crystal  case  theory  remark  result
atomic C adsorbed on Mo(110) precovered with 10.7 O per nm²  1.12 nm² cell  r2SCAN+rVV10//rev-vdW-DF2  the same calculation in rev-vdW-DF2 missed its lab check on clean surfaces; the layer has a lower arrangement that the search missed  formation energy (against CH4(g) and H2(g)) 1.10 eV; change in adsorption energy from the clean surface (positive if weaker) 0.16 eV
adsorption system SiH₂OC(CH₃)(CHC(CH₃)(O)) on rhodium (211)  -  rev-vdW-DF2  this method missed its lab check; some starts fell apart, so it may be short-lived  formation energy (against CH4(g), H2O(g), SiH4(g) and H2(g)) 1.40 eV
interstitial hydrogen in amorphous indium gallium zinc oxide (In:Ga:Zn = 2:1:3)  site-averaged, Fermi level at the conduction band minimum (n-type limit), ½H₂ reference  r²SCAN  a learned potential made the glass; not checked against measurements; some of its traps are shallow in r2SCAN, and may ionise in a larger cell  formation energy (charge -1) 0.89 eV
Mo₂N(001) slab (β phase, Mo/N termination) with Mo(NH)(OH) adsorbed  -  rev-vdW-DF2  this method missed its lab check  formation energy (against Mo(s), NH3(g), H2O(g) and H2(g)) -1.28 eV
cyclo[CCCCHCH] adsorbed on Sc/Si-terminated ScSi(010) (axes c < a < b)  -  rev-vdW-DF2  this method missed its lab check  formation energy (against CH4(g) and H2(g)) 5.95 eV
self-trapped holes (a peroxide at charge +2) in amorphous InGaZnO4 of low density (5.24 g/cm³)  on atoms within a few Å of an O site at the top of the valence band, originally bonded to Ga at 1.88 Å, Zn at 1.90 Å, In at 2.06 Å, Fermi level at the conduction band minimum, against the perfect film  DD-PBE0  a learned potential made the glass; not checked against measurements, and a related check on crystals missed; one site in one model  formation energy (charge +2) 4.23 eV
CCCCC on Ir(211)  -  r2SCAN+rVV10//rev-vdW-DF2  the same calculation in rev-vdW-DF2 missed its lab check  formation energy (against CH4(g) and H2(g)) 8.30 eV
interstitial oxygen in amorphous indium gallium zinc oxide (In:Ga:Zn = 3:1:1)  at a site where it rests at charge 0 as a peroxide ion, with O bonded to Ga at 1.89 Å, In at 2.23 Å, and O bonded to Zn at 2.03 Å, In at 2.24 Å, Fermi level at the conduction band minimum, against ½O2  HSE  a learned potential made the glass; not checked against measurements, and a related check on crystals missed; one site in one model  formation energy (charge 0) 0.55 eV; formation energy (charge -2) -0.37 eV
C2* on F-precovered Ru(0001), 11.8 F nm⁻²  cell cross-section 1.02 nm^2  RPBE//rev-vdW-DF2  the same calculation in rev-vdW-DF2 missed its lab check on clean surfaces; the layer rearranges into a higher form than its reference, and a lower one may exist  formation energy (against CH4(g) and H2(g)) 6.17 eV; change in adsorption energy from the clean surface (positive if weaker) 2.57 eV
SiH₂ on a tetragonal MoSi₂(110) surface terminated by both Mo and Si atoms  -  RPBE//rev-vdW-DF2  the same calculation in rev-vdW-DF2 missed its lab check  formation energy (against SiH4(g) and H2(g)) -0.60 eV
substitutional Cl at the O site in a-InGaZnO with In:Ga:Zn = 1:3:2  O site, original bond lengths Ga–O 1.85 Å, In–O 2.06 and 2.12 Å, Zn–O 2.47 Å, EF at the CBM, referenced to ½Cl₂ and ½O₂  DD-PBE0  a learned potential made the glass; not checked against measurements; one site in one model  formation energy (charge +1) 3.15 eV
H_i in the interfacial region of SiO₂ on Si(110)  5.2 Å into the amorphous SiO2 from interface 2, bonded to 1 O at charge +1, bonded to 1 Si at charge -1, Fermi level at the VBM of Si, against H2 molecules  HSE  one site in one model; not checked against measurements  formation energy (charge +1) 0.74 eV; formation energy (charge -1) 3.04 eV